Calculated properties

With r²SCAN+rVV10, we obtain for a film of ScGe2(010) on α-W(110) an ideal work of separation of 4.63 J/m², a shortest film–substrate distance of 2.64 Å and a contact potential difference Φ(film) − Φ(substrate) of 0.08 eV.
Calculations on a film of SrTiO3(110) on GaP(110) with r²SCAN+rVV10 yield an ideal work of separation of 1.24 J/m², a shortest film–substrate distance of 1.98 Å and an interfacial dipole of -1.51 eV.
With r²SCAN+rVV10, we obtain for a film of MgPSe3(0001) on Bi2O2Se(112) an ideal work of separation of 0.32 J/m², a shortest film–substrate distance of 3.23 Å and an interfacial dipole of -0.07 eV.
With r²SCAN+rVV10, we obtain for F-43m AlAs(110) on Pnma LaGaO3(100) an ideal work of separation of 1.94 J/m², a shortest film–substrate distance of 1.82 Å and an interfacial dipole of 1.90 eV.
With r²SCAN+rVV10, we obtain for Cmcm Hf3AlN(010) on I4/mmm Ca4As2O(001) (remark: this method failed a lab check: work of separation) an ideal work of separation of 1.87 J/m².
With r²SCAN+rVV10, we obtain for a film of Nb2O5(100) on RuAl2(001) an ideal work of separation of 1.37 J/m², a shortest film–substrate distance of 1.86 Å and an interfacial dipole of 0.67 eV.
Calculations on Cr(110) on Ta2O5(110) (B-type pentoxide structure) with r²SCAN+rVV10 (remark: this method failed a lab check: a work of adhesion's change between two substrates) yield an ideal work of separation of 1.79 J/m², a Wad (capped at 2γ_metal) of 1.79 J/m² and a Young contact angle θY of 115 degrees.
Calculations on a film of Cu6Sn5(001) on AlP(100) with r²SCAN+rVV10 (remark: this method failed a lab check: work of separation) yield an ideal work of separation of 1.58 J/m².
Calculations on Fm-3m Al(100) on Cmcm Ta3N5(023) with r²SCAN+rVV10 (remark: this method failed a lab check: work of separation) yield an ideal work of separation of 1.48 J/m².
With r²SCAN+rVV10, we obtain for P3121 Se(10-10) on P-3m1 La2O2S(01-11) an ideal work of separation of 0.38 J/m², a shortest film–substrate distance of 2.63 Å and an interfacial dipole of 0.34 eV.
With r²SCAN+rVV10, we obtain for Al(001)/Ti-terminated Ti2AlN(0001) (remark: this method failed its lab check) an ideal work of separation of 4.12 J/m², a Wad (capped at 2γ_metal) of 2.39 J/m² and a Young contact angle θY of 0 degrees.
Calculations on a film of Bi2MgO6(110) on Li2S(110) with r²SCAN+rVV10 yield an ideal work of separation of 1.63 J/m², a shortest film–substrate distance of 1.68 Å and an interfacial dipole of 2.17 eV.
Calculations on P42/n Zr3Si(100) on Pnma Sb2S3(100) with r²SCAN+rVV10 (remark: this method failed a lab check: work of separation) yield an ideal work of separation of 3.25 J/m².
Calculations on a film of cubic CdSe(110) on Cs2TeCl6(110) with r²SCAN+rVV10 yield an ideal work of separation of 0.13 J/m², a shortest film–substrate distance of 2.79 Å and an interfacial dipole of 0.65 eV.
Calculations on a film of Mo2N(100) on Nb4AlC3(0001) with r²SCAN+rVV10 yield an ideal work of separation of 4.20 J/m², a shortest film–substrate distance of 2.20 Å and a contact potential difference Φ(film) − Φ(substrate) of -0.58 eV.
Calculations on Sn(100)/W-terminated W2B(001) with r²SCAN+rVV10 yield an ideal work of separation of 3.27 J/m², a Wad (capped at 2γ_metal) of 1.19 J/m², a Young contact angle θY of 0 degrees and an interfacial spacing d of 2.23 Å.